trigonal C1 Ga1 Mn1 Mo1(11-20) slab (space group P-3m1, no. 164), 5.9 Å slab
functional: DFT-r2SCAN
surface energy γ: 2.13 J/m2

triclinic Al3 Ga1 In4 Sb8 (space group P1, no. 1), neutral vacant In site (Va_In) (site 3 of 4), 32-atom host supercell
functional: vdW-DF
calculated widest band gap in the vicinity of the Fermi level: 0.368 eV
calculated HOMO-LUMO gap: 0.000 eV

IrPTe (space group Pbca), (001) surface, 12.2 Å film
functional: rev-vdW-DF2
E_vac − E_VBM: 5.16 eV

orthorhombic Cu3 O5 Sr2 (space group Cmmm, no. 65)
functional: DFT-PBEsol
density of states N(E) averaged over approximately E_F ± 0.4 eV: 0.266 states/eV per atom

orthorhombic Ce1 O4 Sr2(010) slab (space group Pbam, no. 55), 10.3 Å slab
functional: DFT-r2SCAN
calculated E_gap: 2.59 eV

orthorhombic Co1 O3 Rb2(001) slab (space group Cmce, no. 64), 13.0 Å slab
functional: DFT-r2SCAN
remark: not the ground state; doubtful: the cells may be in different spin or electronic states, so their differences needn't come from the stated change
surface energy γ: 0.37 J/m2

B20 FeSi, Ir substitutional on Si (Ir_Si), doped with 12.5% iridium
functional: r2SCAN+rVV10
remark: doubtful: the moment doesn't fit the electron count, so bands are partly filled on this k-mesh
calculated HOMO-LUMO gap: 0.000 eV

orthorhombic O2 Si1 (space group Pnnm, no. 58), N substitutional on O (N_O) (site 1 of 3), doped with 6.25% nitrogen
functional: DFT (LDA)
total spin magnetic moment of the cell: 1 μ_B
largest single-site spin moment (m_max): 0.282 μ_B

triclinic Cd1 Hg1 Mg2 Se1 Te3 (space group P1, no. 1)
functional: DFT-r2SCAN
hole effective mass (harmonic mean over directions): 0.331 mₑ
isotropic shear modulus μ (Hill approximation): 14.38 GPa
Young's modulus (Voigt–Reuss–Hill average): 38.62 GPa
excess enthalpy over a mechanical mixture of I-4 Mg2CdHgTe4 and I-4 Mg2CdHgSe4: 6.424 meV atom⁻¹
ν (Hill average): 0.343
isotropic aggregate V_P: 3.394 km s⁻¹

KCu3Se2 (space group C2/m), neutral K interstitial, 36-atom cell, from the pure elements
functional: PET-OMAD-S (machine-learned potential)
ΔE_f: 1.15 eV

rhombohedral LaCuO3, Cd substitutional on Cu (Cd_Cu), doped with 25% cadmium
functional: DFT-HSE06
density of states N(E) averaged over approximately E_F ± 0.4 eV: 0.204 states/eV per atom

rhombohedral Al3 Ga1 In1 P5(11-20) slab (space group R3m, no. 160), 7.8 Å slab
functional: DFT-r2SCAN
average nearest-neighbor distance: 2.348 Å
slab thickness between the outermost nuclei: 6.823 Å
smallest interatomic separation: 2.308 Å